Compound; Case; Functional; Remark; Electron affinity χ referenced to the bulk CBM on the side with the higher vacuum level [eV]; EA (bulk band edge, lower-vacuum-level surface) [eV]
freestanding (111)-oriented film of cubic HfO2 (P-43m, 8 cation layers thick); clean surface, symmetry-constrained; r2SCAN+rVV10; "not checked against measurements; keeps its phase only while its symmetry is held; the k-mesh can miss a band edge"; 2.80; 2.76